compound, symmetry, functional, result
BCuS₂, Pna2₁, r²SCAN, average volume per atom 14.1 Å^3/atom
BFeSi, C2/m, r2SCAN+DMFT at 600 K with a fixed double counting, share of the density of states projected onto magnetic ions at the poorer gap edge in dynamical mean-field theory (0 if there is no gap or a wide band sets it) 0.00 %; mean long-time local moment on iron in dynamical mean-field theory 0.45 Bohr magnetons
BiF₆KTl, P2₁/c, HSE06, calculated smallest direct gap 2.63 eV; calculated electronic band gap E_g with SOC included 2.65 eV
CrNbPt₅, P6/mmm, r²SCAN, average volume per atom 16.2 Å^3/atom
BFe₅Si₂(1 0 0) surface, I4/mcm, r²SCAN, E_surf 2.37 J/m²
Al₂Be₆Mn, Imm2, "a learned potential, on a structure that the potential relaxed and DFT didn't", "MLIP-relaxed volume (no DFT relaxation) 9.51 Å^3/atom; MLFF formation energy E_form of the MLFF-optimised structure without DFT re-optimisation -0.129 eV/atom; energy relative to competing phases from a machine-learning potential, on a geometry optimized with the potential but not with DFT -23 meV atom⁻¹"
Ge₂HLaMn₂, I4mm, r²SCAN, magnetic moment per atom 0.00 μ_B/atom
BaCdOS, I4̄m2, r²SCAN, shear elastic modulus 33 GPa; E 84 GPa
Ca₂H₆Sr, Pnma, HSE06, calculated smallest direct gap 4.05 eV
IrOsTi₃, I4mm, PBEsol, average volume per atom 14.7 Å^3/atom
Nb4Ge3, I-43d, r²SCAN, average volume per atom 17.1 Å^3/atom
HgTe₂V, P6₃/mmc, r²SCAN, shear elastic modulus 10 GPa; E 27 GPa